{"formula": "tetragonal CdTe", "sg": "P4₂/mnm", "case": "applied [001]–[110] shear of +1.12%", "xc": "r²SCAN", "electron band mass [m_e]": 0.10, "expt.": "unstrained CdTe (F-43m): electron mass 0.11 m_e (298 K)"}
{"formula": "HfPtS4", "sg": "C2/m", "xc": "rev-vdW-DF2", "electron band mass [m_e]": 0.38}